Calculated properties

We ran r²SCAN on fcc Cu bicrystal with an asymmetric 52.2° Σ75 boundary (3 -4 0)∥(2 -11 10) and interstitial C at the boundary (site ranked 50 of 70 from the most stable by a learned potential, 1.04 solute atoms per nm²) and found that its minimum C–Cu separation is 1.90 Å, its Bader charge of the C solute is -0.98 e and its Voronoi polyhedron volume of the C impurity is 7.5 Å³.